According to PBEsol, the (110) surface of Mg3Gd2Ni2 (Cmmm) (7.6 Å film) has a magnetization M of 2.07 μB/atom.
According to HISS, a two-dimensional crystal of VHfS2Se2 (Pm) (layer number N = 1) has a magnetization M of 0.21 μB/atom.
According to r2SCAN+rVV10, Cu3AgNi(11-20) (R3m) (5.2-Å-thick slab) has a magnetization M of 0.13 μB/atom.
At the PBEsol level, a (001)-oriented film of InTi (~10 Å thick ({10-10} of the parent hexagonal lattice), outermost In replaced by Cd) shows a magnetization M of 0.59 μB/atom.
According to r2SCAN, Ta2Cu3O8 (P-1) (remark: not the ground state) has a magnetization M of 0.23 μB/atom.
According to r2SCAN+rVV10, Ni3Pt2Co2 (R-3m) has a magnetization M of 0.98 μB/atom.
According to PBEsol, Cr2GdSi2(100) (I4/mmm) (3.8-Å-thick slab) (remark: doubtful) has a magnetization M of 1.28 μB/atom.
At the HSE06 level, a (0001)-oriented film of Co (cobalt) (about 15 Å thick, with iron in place of the outermost cobalt) shows a magnetization M of 2.04 μB/atom.
At the HSE12s level, a (100) film of RuCoNiAl (about 7 Å thick) shows a magnetization M of 1.08 μB/atom.
At the HSE06 level, Fe2CoNi5 (Cmmm) shows a magnetization M of 1.65 μB/atom.
At the r2SCAN+rVV10 level, InMnLa3S7 (P6_3) (remark: not the ground state) shows a magnetization M of 0.42 μB/atom.
According to r2SCAN, NiRh3 (Fmmm) has a magnetization M of 0.44 μB/atom.
At the WC level, Au5Mo (Amm2) shows a magnetization M of 0.15 μB/atom.
At the r2SCAN level, AlFe3Y2(10-10) (P6_3/mmc) (8.9-Å-thick slab) shows a magnetization M of 1.13 μB/atom.
According to LDA, a (100)-oriented film of CoRh2W (~8 Å slab cut parallel to {0001} of the hexagonal parent structure, with Ir occupying the outermost Co sites) has a magnetization M of 0.11 μB/atom.
At the r2SCAN level, Cr2NiS4 (C2/m) shows a magnetization M of 1.14 μB/atom.